When an In atom (bonded to 5 O; 3.90 Å from the defect) at an O vacancy holding two H (charge 0; as two H on metals; the missing O was bonded to 1 In, 1 Ga and 2 Zn; nearest metals Ga at 1.9 Å, Zn at 2.2 Å, In at 2.4 Å, Zn at 2.5 Å and Ga at 3.5 Å) in InGaZnO₄ quenched into the amorphous state at 3 K ps⁻¹ is calculated with HSE06 on r²SCAN geometries (remark: such values missed their lab check, which had only other elements; a learned potential made the glass), the quadrupole coupling constant C_Q of ¹¹⁵In is -235 MHz.
When an In atom (bonded to 6 O; 3.72 Å from the defect) at an O vacancy holding two H (charge 0; as two H on metals; the missing O was bonded to 3 In and 1 Zn; nearest metals In at 1.9 Å, In at 2.5 Å, In at 2.5 Å, Zn at 2.6 Å and In at 3.6 Å) in a-In–Ga–Zn–O with cation ratio In:Ga:Zn = 5:1:3 is calculated with LAK on r²SCAN geometries (remark: such values missed their lab check, which had only other elements; a learned potential made the glass), the quadrupole coupling constant C_Q of ¹¹⁵In is -58 MHz.
When an In atom (bonded to 6 O; to 5 O without the defect; 2.41 Å from the defect) at interstitial H (charge +1; as a hydroxyl; nearest metals In at 2.4 Å, In at 2.6 Å, Ga at 2.7 Å, In at 3.1 Å and In at 3.3 Å) in a-In–Ga–Zn–O with cation ratio In:Ga:Zn = 2:2:1 is calculated with HSE06 on r²SCAN geometries (remark: such values missed their lab check, which had only other elements; a learned potential made the glass; includes a lasting rearrangement of the glass), the quadrupole coupling constant C_Q of ¹¹⁵In is -129 MHz.
When an In atom (neighbours O at 2.07, 2.16, 2.22, 2.31 and 2.42 Å; H at 1.88 Å; nearest metal Zn at 3.01 Å; 1.88 Å from the defect) at an O vacancy holding two H (charge 0; as two H on metals; the missing O was bonded to 2 In and 2 Zn; nearest metals Zn at 2.0 Å, In at 2.1 Å, In at 2.2 Å, Zn at 2.5 Å and Zn at 3.4 Å) in a-In–Ga–Zn–O with cation ratio In:Ga:Zn = 2:1:1 is calculated with LAK on r²SCAN geometries (remark: such values missed their lab check, which had only other elements; a learned potential made the glass), the quadrupole coupling constant C_Q of ¹¹⁵In is 192 MHz and the asymmetry parameter of the nuclear quadrupole interaction is 0.42.
When an In atom (bonded to 6 O at 2.03 to 2.32 Å) in amorphous form of In₂O₃ (sample 2, generated by quenching, no defect introduced) is calculated with HSE06 on r²SCAN geometries (remark: such values missed their lab check, which had only other elements; a learned potential made the glass), the quadrupole coupling constant C_Q of ¹¹⁵In is -273 MHz.
We ran LAK on r²SCAN geometries on an In atom (bonded to 6 O; 3.82 Å from the defect) at interstitial H (charge -1; as a hydroxyl; nearest metals Zn at 2.5 Å, Ga at 2.5 Å, In at 2.7 Å, In at 2.8 Å and Ga at 3.0 Å) in a-In–Ga–Zn–O with cation ratio In:Ga:Zn = 3:2:1 (remark: such values missed their lab check, which had only other elements; a learned potential made the glass; metals trap two of the electrons, and in HSE06 such forms are almost never as stable as charge +1) and found that its quadrupole coupling constant C_Q of ¹¹⁵In is 172 MHz.
When an In atom (bonded to 7 O; to 6 O without the defect; 3.57 Å from the defect) at interstitial H (charge -1; as a hydroxyl; nearest metals Ga at 2.4 Å, In at 2.8 Å, In at 3.0 Å, In at 3.1 Å and In at 3.1 Å) in a-In–Ga–Zn–O with cation ratio In:Ga:Zn = 10:1:1 is calculated with r2SCAN meta-GGA (remark: such values missed their lab check, which had only other elements; a learned potential made the glass; metals trap two of the electrons, and in HSE06 such forms are almost never as stable as charge +1; includes a lasting rearrangement of the glass; the sign means little, as η is near 1), the quadrupole coupling constant C_Q of ¹¹⁵In is 152 MHz and the asymmetry parameter of the nuclear quadrupole interaction is 0.95.
We ran r2SCAN meta-GGA on an In atom (bonded to 6 O at 2.08 to 2.32 Å) in a-In-Ga-O (cation ratio In:Ga = 1:5) (sample 1, generated by quenching, no defect introduced) (remark: such values missed their lab check, which had only other elements; a learned potential made the glass) and found that its quadrupole coupling constant C_Q of ¹¹⁵In is 246 MHz and its asymmetry parameter of the nuclear quadrupole interaction is 0.80.
When an In atom (bonded to 5 O; to 6 O without the defect; 2.77 Å from the defect) at an O vacancy (charge +2; the missing O was bonded to 3 In and 1 Ga; nearest metals In at 2.2 Å, Ga at 2.3 Å, In at 2.3 Å, In at 2.8 Å and Ga at 3.1 Å) in a-In-Ga-O (cation ratio In:Ga = 3:1) is calculated with HSE06 on r²SCAN geometries (remark: such values missed their lab check, which had only other elements; a learned potential made the glass), the quadrupole coupling constant C_Q of ¹¹⁵In is -223 MHz.
When an In atom (bonded to 6 O at 2.13 to 2.24 Å) in a-In-Ga-O (cation ratio In:Ga = 1:1) (sample 1, generated by quenching, no defect introduced) is calculated with LAK on r²SCAN geometries (remark: such values missed their lab check, which had only other elements; a learned potential made the glass), the quadrupole coupling constant C_Q of ¹¹⁵In is -63 MHz.
We ran r²SCAN with semicore states on an In atom (bonded to 6 O at 2.10 to 2.36 Å) in a-In–Ga–Zn–O with cation ratio In:Ga:Zn = 2:1:2 (sample 4, generated by quenching, no defect introduced) (remark: such values missed their lab check, which had only other elements; a learned potential made the glass) and found that its quadrupole coupling constant C_Q of ¹¹⁵In is -230 MHz.
We ran r²SCAN with semicore states on an In atom (bonded to 6 O at 2.05 to 2.27 Å) in a-In–Ga–Zn–O with cation ratio In:Ga:Zn = 2:3:1 (sample 2, generated by quenching, no defect introduced) (remark: such values missed their lab check, which had only other elements; a learned potential made the glass) and found that its quadrupole coupling constant C_Q of ¹¹⁵In is 231 MHz.
We ran HSE06 on r²SCAN geometries on an In atom (bonded to 5 O and 1 H; to 5 O without the defect; 2.23 Å from the defect) at an O vacancy holding two H (charge 0; as two H on metals; the missing O was bonded to 1 In and 3 Zn; nearest metals Zn at 1.9 Å, Zn at 1.9 Å, In at 2.1 Å, Zn at 2.2 Å and In at 3.6 Å) in a-In–Ga–Zn–O with cation ratio In:Ga:Zn = 5:1:6 (remark: such values missed their lab check, which had only other elements; a learned potential made the glass) and found that its quadrupole coupling constant C_Q of ¹¹⁵In is 168 MHz.
We ran LAK on r²SCAN geometries on an In atom (bonded to 5 O; 2.76 Å from the defect) at interstitial H (charge +1; as a hydroxyl; nearest metals In at 2.5 Å, Zn at 2.6 Å, In at 2.8 Å, In at 2.8 Å and Zn at 2.8 Å) in amorphous In-Ga-Zn oxide (In:Ga:Zn = 3:1:1) (remark: such values missed their lab check, which had only other elements; a learned potential made the glass; includes a lasting rearrangement of the glass; the sign means little, as η is near 1) and found that its quadrupole coupling constant C_Q of ¹¹⁵In is -189 MHz.
We ran LAK on r²SCAN geometries on an In atom (bonded to 6 O; 3.89 Å from the defect) at interstitial H (charge -1; as a hydroxyl; nearest metals Zn at 2.5 Å, In at 2.8 Å, In at 2.8 Å, Ga at 3.0 Å and Ga at 3.1 Å) in amorphous In-Ga-Zn oxide (In:Ga:Zn = 4:1:1) (remark: such values missed their lab check, which had only other elements; a learned potential made the glass; it may ionize in a larger cell; metals trap two of the electrons, and in HSE06 such forms are almost never as stable as charge +1) and found that its quadrupole coupling constant C_Q of ¹¹⁵In is 163 MHz.
We ran HSE06 on r²SCAN geometries on an In atom (bonded to 5 O; 3.91 Å from the defect) at interstitial H (charge -1; as H on metal; nearest metals In at 1.8 Å, Ga at 2.3 Å, Ga at 2.7 Å, Zn at 2.8 Å and Zn at 3.0 Å) in a-In–Ga–Zn–O with cation ratio In:Ga:Zn = 4:2:3 (remark: such values missed their lab check, which had only other elements; a learned potential made the glass; usually not the lowest form at this charge) and found that its quadrupole coupling constant C_Q of ¹¹⁵In is -136 MHz.